1. amorphous InGaZnO4 of low density (5.53 g/cm³), O atom (bonded to 2 In and 1 Ga; 3.93 Å from the defect) at interstitial H (charge -1; as H on metal; nearest metals Ga at 1.6 Å, Zn at 2.0 Å, Ga at 2.6 Å, Zn at 3.1 Å and In at 3.2 Å): r2SCAN (remark: not checked against measurements; a learned potential made the glass; usually not the lowest form at this charge; without the cell's charged background, about 0.2 eV higher per unit of positive charge; with the core hole its sign may differ) initial-state contribution to the O 1s binding energy shift from the average over O atoms in the defect-free film -0.43 eV, ΔEB(O 1s, initial state) with respect to the same site in the defect-free cell -0.14 eV